First-principles data

Compound	Space group	Method	Remark	Result
NaBrCl₂	R-3m, #166	HISS	doubtful: it relaxed to a cell whose proportions differ from the given one's by over 8%	elastic modulus C44 1.91 GPa
YPtSn	P63mc	HISS+SOC	-	calculated energy band gap 0.00 eV